| Formula | System | Functional | Remark | Bader charge transfer per unit area, S (positive when the S donates electrons) [e/nm²] |
|---|---|---|---|---|
| body-centred cubic W(110) / S / body-centred cubic W(110) stack with S at 3.5 × 10¹⁴ cm⁻² | layers listed bottom to top, close-packed directions aligned | r2SCAN | an idealized interface | -3.8 |
| the fcc Ir(111) / 6.9 S atoms per nm² / fcc Ir(111) junction | listed from the bottom up, close-packed rows parallel, the two leads twinned | r2SCAN | an idealized interface | -2.0 |